crystal  space group  system  functional  remark  result
F8La2Sr  Cm  -  r²SCAN  -  highest polar longitudinal frequency 457 cm-1
Ga2N4Sr3  C2/c  for T = 600 K  r²SCAN  -  lattice thermal conductivity 2.2 W/(m K); isotopically pure lattice thermal conductivity 2.2 W/(m K); lattice thermal conductivity in 100 nm grains 1.8 W/(m K); lattice thermal diffusivity 0.87 mm²/s; isochoric heat capacity 2.52 MJ/(m³ K); heat capacity weighted anharmonic linewidth percent of frequency 4.6
Bi2Se3  P21/m  -  HSE06 + spin-orbit coupling  -  undoped Seebeck coefficient (best conducting, 600 K) -357 μV/K; undoped Seebeck coefficient (best conducting, 900 K) -262 μV/K; undoped Seebeck coefficient (second, 600 K) -179 μV/K; undoped Seebeck coefficient (second, 900 K) -25 μV/K; undoped Seebeck coefficient (third, 600 K) -363 μV/K; undoped Seebeck coefficient (third, 900 K) -205 μV/K
FSbSe2Sr  P4/nmm  mobile holes (h⁺)  r²SCAN + spin-orbit coupling  The undoped crystal's own electrons and holes change the coefficient by 10 μV/K or more up to 10¹⁹ per cm³ at 300 K, up to 10¹⁹ at 600 K and up to 10²⁰ at 900 K, and the second set's often at heavier doping and lower temperature too. Those values, of which some even have their sign reversed, hang on the gap, and on giving electrons and holes the same relaxation time. r2SCAN usually makes a gap too narrow. HSE06 gives these bands a gap of 0.06 eV  Seebeck coefficient at 900 K (doping 1e+18 per cm³) -32 μV/K; Seebeck coefficient at 900 K (doping 1e+19 per cm³) -15 μV/K; Seebeck coefficient at 900 K (doping 1e+20 per cm³) 79 μV/K; Seebeck coefficient at 900 K (doping 1e+21 per cm³) 89 μV/K
AlPd  P213  mobile holes (h⁺)  HSE06 + spin-orbit coupling  -  highest power factor over relaxation time (300 K) 9.6 ×10¹⁰ W/(m K² s); highest power factor over relaxation time (600 K) 31 ×10¹⁰ W/(m K² s); highest power factor over relaxation time (900 K) 52 ×10¹⁰ W/(m K² s)
NiMn2Ti3(PO4)6  R3  -  r²SCAN+U  -  rms displacement along one axis at 298 K (Ni) 0.073 Å; rms displacement along one axis at 298 K (Mn) 0.099 Å; rms displacement along one axis at 298 K (Ti) 0.066 Å; rms displacement along one axis at 298 K (P) 0.066 Å; rms displacement along one axis at 298 K (O) 0.097 Å
CdK2Sb2Sr  Pmc21  mobile holes (h⁺)  HSE06 + spin-orbit coupling  -  highest power factor over relaxation time (300 K) 3.7 ×10¹⁰ W/(m K² s); highest power factor over relaxation time (600 K) 10 ×10¹⁰ W/(m K² s); highest power factor over relaxation time (900 K) 16 ×10¹⁰ W/(m K² s)
BaCrO6Te  C2  -  r²SCAN and HSE06  signs depend on the cell's orientation  piezoelectric stress coefficient (e34) 0.06 C/m²; piezoelectric stress coefficient (e36) 0.08 C/m²